First-principles data

Au2AgSn4 (R-3m) (at 4.5 GPa) was studied in PBEsol, where its average DOS within approximately ±0.2 eV of the Fermi level equals 0.380 states/eV per atom.